DFT results

transition-state theory on rev-vdW-DF2//r2SCAN+rVV10 (no better than guessing on published processes) gives the initial uptake of TiCl4 after the inhibitor bis(dimethylamino)dimethylsilane (100 Pa; a full layer wherever it stays) on bare TiN(100) surface versus an amorphous SiO2 surface with 4.1 OH per nm² (precursor partial pressure 10 Pa) (remark: this method missed its lab check on sticking probabilities; first steps on ideal surfaces, not a film's selectivity; one patch of a glass that a learned potential made; the slab has a lower form; this approach missed its lab check on selectivity; uptake on SiO2 may be too high; uptake on TiN(100) may be too high) an orders of magnitude in uptake-rate ratio, TiN(100) over SiO2, at 150 °C of 6.3 and an orders of magnitude in uptake-rate ratio, TiN(100) over SiO2, at 250 °C of 5.9.
LAK + Landauer transport gives the Σ11 (110) twist grain boundary in fcc Al (remark: the same calculation in r2SCAN missed its lab check) an areal resistance of 0.449 fΩ m², a mean probability of electron backscattering at the interface of 37.6 % and a conductance per area from the Landauer formula of 0.8359 ×10¹⁵ S/m².
r²SCAN predicts that CoSi2 [Fm-3m] has a formation energy from the elements of -0.41 eV atom⁻¹. Measurements on it find a formation enthalpy of -102.9 kJ/mol.
HSE06 gives wurtzite AlN with Mg on 12.5% of the cation sites and compensating vacancies on 4.17% of the N sites (stress-free, one quasi-random Al42Mg6N46 cell) (remark: not checked against measurements) an a-axis length of 3.149 Å and a unit-cell dimension along the c axis of 5.001 Å.
r2SCAN+rVV10 predicts that the polar Pca2₁ phase of HfO2 with 6.25 cat.% La and compensating vacancies on 1.56% of O sites ((111) film, -2% biaxial strain, one Hf30La2O63 SQS) has a CN_eff(La) of 6.5, a mean interatomic distance from La to its bonded neighbors of 2.375 Å, a CN_eff(Hf) of 6.6, a mean interatomic distance from Hf to its bonded neighbors of 2.116 Å, a CN_eff(O) of 3.3 and a mean interatomic distance from O to its bonded neighbors of 2.120 Å.
r2SCAN+rVV10 predicts that SiH4 adsorbed on GaAs(100)-(2×2), ending in As-S pairs (molecular adsorption, coverage 0.78 nm⁻²) (remark: not checked against measurements) has a ΔE_ads (negative means binding) of -0.30 eV.
CCSD(T)//ωB97X-D3(BJ) predicts that dissociative ionization of gaseous HfCl3(OH) into HfCl2(OH) + Cl⁺ + 2 e⁻ by electron impact (remark: not checked against measurements) has a thermodynamic threshold energy at 0 K of 18.15 eV.
HSE06 on r2SCAN geometries gives an O atom (bonded to 4 In; 2.86 Å from the defect) at an O vacancy (charge +2; the missing O was bonded to 3 In and 1 Zn; nearest metals Zn at 2.1 Å, In at 2.4 Å, In at 2.7 Å, In at 2.8 Å and Ga at 3.2 Å) in amorphous multicomponent oxide with In, Ga and Zn cations in a mole ratio of 4:1:1 (remark: such values missed their lab check; a learned potential made the glass; includes a lasting rearrangement of the glass) a ¹⁷O QCC (C_Q) of -1.01 MHz.